First-principles data

hexagonal Ca1 Ga2 La1 Pd4 (P-6m2, no. 187), (11-20) surface, thickness t = 6.5 Å; WC (remark: doubtful); DOS near E_F (about ±0.2 eV): 0.616 states/eV per atom
La3Cu (P4/mmm), (110) surface, 5.1 Å film; optB88-vdW; DOS near E_F (about ±0.2 eV): 1.425 states/eV per atom
Ga1 O4 Ru1, (001) slab, thickness ≈ 8 Å, indexed as {101} in the underlying tetragonal cell, S substituted for the outermost O; DFT (PBEsol); DOS near E_F (about ±0.2 eV): 0.415 states/eV per atom
V2Co2Au (P4/mbm), (100) surface, 10.2 Å film; DFT (PBEsol) (remark: doubtful: the cells may be in different spin or electronic states, so their differences needn't come from the stated change); DOS near E_F (about ±0.2 eV): 1.374 states/eV per atom